Simulation summary

C4H4N8O2 (space group P21/c), at 4.5 GPa / r2SCAN+D3(BJ) (remark: without LO-TO splitting) / highest-frequency Γ mode without LO–TO splitting 3355 cm⁻¹
HfZr2TiO8 (space group C222), +3% biaxial strain in the (010) plane / PBEsol (remark: without LO-TO splitting) / highest-frequency Γ mode without LO–TO splitting 759 cm⁻¹
hexagonal Nb₄Zn₃ (space group No. 191) / HSE06 (remark: without LO-TO splitting) / highest-frequency Γ mode without LO–TO splitting 309 cm⁻¹
trigonal Al₂CuHf₂Ni₃ (space group No. 156) / SevenNet-0 (machine-learned potential) (remark: without LO-TO splitting) / highest-frequency Γ mode without LO–TO splitting 304 cm⁻¹